DFT results

Task: estimate the r2SCAN result for Pd₄Pt₂Ag [R-3m].
Answer: DOS(EF) (with SOC) 1.51 per eV per atom

Task: estimate the r2SCAN result for CaRh₆SbAs₃ [P-6m2].
Answer: DOS(EF) (with SOC) 0.49 per eV per atom

Q: What does r²SCAN+rVV10 give for Ba₃In₂Sb₄ [C2/m]?
A: The DOS(EF) (with SOC) is 0.12 per eV per atom.

Q: What does r2SCAN give for La₂Ir₅Si₄ [Fmmm]?
A: The DOS(EF) (with SOC) is 0.44 per eV per atom and the E_coh (SOC) is 6.26 eV per atom.

Q: What does r2SCAN give for MgAu₁₂Zn₆ [R-3]?
A: The DOS(EF) (with SOC) is 0.29 per eV per atom.

Q: What does r²SCAN+rVV10 give for NbSbSe₄ [C2/m]?
A: The DOS(EF) (with SOC) is 0.20 per eV per atom.

Q: What does r²SCAN+rVV10 give for Y₅Al₂Bi₂ [Cmce]?
A: The DOS(EF) (with SOC) is 0.32 per eV per atom.

Q: What does r2SCAN give for Mn₄SnSe₈ [R-3m]?
A: The DOS(EF) (with SOC) is 0.44 per eV per atom.

Q: What does r2SCAN give for FeCoIrGa [F-43m]?
A: The DOS(EF) (with SOC) is 0.18 per eV per atom.

Q: What does r2SCAN give for Ba₃LaSb₂O₉ [P-3m1]?
A: The DOS(EF) (with SOC) is 0.09 per eV per atom.

Q: What does r2SCAN give for NiIr [C2/m]?
A: The DOS(EF) (with SOC) is 1.07 per eV per atom and the E_coh (SOC) is 5.48 eV per atom.

Q: What does r²SCAN+rVV10 give for K2Au2PuTe4 [C2/m]?
A: The DOS(EF) (with SOC) is 0.52 per eV per atom.

Task: estimate the r2SCAN result for Hf₄AlAs [I422].
Answer: DOS(EF) (with SOC) 0.33 per eV per atom

Q: What does r2SCAN give for Pd₄Au₄In [I4/mmm]?
A: The DOS(EF) (with SOC) is 0.37 per eV per atom.

Q: What does r2SCAN give for Ti2Pt3Zn [C2/m]?
A: The DOS(EF) (with SOC) is 0.39 per eV per atom and the E_coh (SOC) is 5.27 eV per atom.

Task: estimate the r2SCAN result for BaPdSnSi2 [I4mm].
Answer: DOS(EF) (with SOC) 0.34 per eV per atom

Task: estimate the r2SCAN result for Hf₂Co [C2/m].
Answer: DOS(EF) (with SOC) 0.74 per eV per atom and E_coh (SOC) 5.76 eV per atom

Q: What does r2SCAN give for Sr₃Ce₂NpN₆ [C2/m]?
A: The DOS(EF) (with SOC) is 0.71 per eV per atom.

Task: estimate the r²SCAN+rVV10 result for AcTl₂O [P4/nmm].
Answer: DOS(EF) (with SOC) 0.24 per eV per atom

Q: What does r2SCAN give for Sr₂Pt₄Ga₃Bi [P-4m2]?
A: The DOS(EF) (with SOC) is 0.38 per eV per atom.

Task: estimate the r2SCAN result for Mg₃PdAu₄ [P4/mmm].
Answer: DOS(EF) (with SOC) 0.30 per eV per atom

Q: What does r²SCAN+rVV10 give for Zr₄Te₅Se [C2/m]?
A: The DOS(EF) (with SOC) is 0.32 per eV per atom.

Q: What does r2SCAN give for Y2Pt3Al [P63/mmc]?
A: The DOS(EF) (with SOC) is 0.46 per eV per atom and the E_coh (SOC) is 5.77 eV per atom.

Q: What does r2SCAN give for SrPd3Sb [Imma]?
A: The DOS(EF) (with SOC) is 0.37 per eV per atom.